When AlInSc2N4(11-20) surface in R-3m (slab thickness = 7.9 Å) is calculated with DFT (PBEsol), the ionization potential (IP) is 3.98 eV. When inverse Heusler CoMn2Si(110) surface (slab thickness = 4.0 Å) is calculated with DFT (r2SCAN), the magnetization M is 2.21 μB per atom.